Simulation summary

Calculations on MgHfNi2Bi2 (I-42d, #122) with PET-OMat-S+D3(BJ) (machine-learned potential) yield a lowest optical-branch frequency at the BZ center (negative for an imaginary mode) of 74.38 cm⁻¹.
Calculations on Cs2AgIrCl6 (110) (Fm-3m, #225) (10.7 Å thin film) with hybrid DFT (HSE06) yield an E_surf of 0.21 J/m².
With DFT (r2SCAN), we obtain for La2Fe3 (10-10) (P-3m1, #164) (7.0 Å thin film) a density of states N(E) averaged over approximately E_F ± 0.2 eV of 0.763 states/eV per atom, a spin polarisation of the electronic states near the Fermi level of -21.95 % and a highest spin moment of any atom of 2.405 Bohr magnetons.
Calculations on Ca3Ga2Ge2 (100) (Immm, #71) (10.1 Å thin film) with DFT-PBEsol yield a theoretical bandgap energy of 0.00 eV.
Calculations on TlGeSbBr6 (P312, #149) with DFT-PBEsol yield an atomic volume of 34.9 Å^3/atom.
With SG4, we obtain for CaBi (P63/mmc, #194) a density of states N(E) averaged over approximately E_F ± 0.2 eV of 0.351 states/eV per atom and a ⟨v_F⟩ of 7.691 10⁵ m/s.
Calculations on a neutral Ga vacancy (site 2 of 4) in Ga4Al2P3Sb3 (P3m1) (36-atom cell) with DFT (r2SCAN) yield an average outward displacement of the defect's nearest neighbors of -0.302 Å and a largest displacement of a host atom of 0.383 Å.
Calculations on Ta substituting for Nb (8-fold site) in Ti2Nb5Mo (I4/mmm) (20% Ta) with hybrid DFT (HSE06) yield a density of states N(E) averaged over approximately E_F ± 0.4 eV of 1.149 states/eV per atom.